First-principles data

CuNi₃ (R3̄m); r2SCAN; magnetisation: 0.55 T; spin polarisation at Fermi level: -70 %
CaNp₂O₉Rb₃ (P3m1); r²SCAN+U; magnetisation: 0.048 T
Na4Pd3IrO8 (C2/m); r2SCAN; magnetisation: 0.061 T; spin polarisation at Fermi level: -100 %
CaIrNi (Imma); r2SCAN; magnetisation: 0.051 T; spin polarisation at Fermi level: 7 %